DFT results

CuAu-ordered CuGaS2 (P-4m2)
functional: WC
Debye temperature from elastic constants: 356.3 K
lab value: CuGaS2 (I-42d): Debye temperature 356 K (limit T to 0 K)

CaV$_2$O$_6$ (C2/m)
functional: LDA
remark: doubtful
electron effective mass: 2.03 m_e